With hybrid DFT (HSE06), we obtain for Ba2Hf7O16 (No. 148) a net magnetic moment of 0.00 μB/atom.

With DFT (PBEsol), we obtain for HfAu (No. 129) a net magnetic moment of 0.00 μB/atom.

Calculations on La4Cu5Sb8 (P4mm) with DFT (r2SCAN) yield a net magnetic moment of 0.00 μB/atom.

Calculations on Mg4Al6O13 (No. 217) with r2SCAN+rVV10 yield a net magnetic moment of 0.00 μB/atom.

Calculations on MnFeGa2 (No. 139) with DFT (r2SCAN) yield a net magnetic moment of 0.00 μB/atom.

Calculations on bcc As with DFT (r2SCAN) yield a net magnetic moment of 0.00 μB/atom.

Calculations on LaOS (No. 64) with r2SCAN+rVV10 yield a net magnetic moment of 0.00 μB/atom.

Calculations on La3Cu4Ga4 (No. 71) with DFT (r2SCAN) yield a net magnetic moment of 0.00 μB/atom.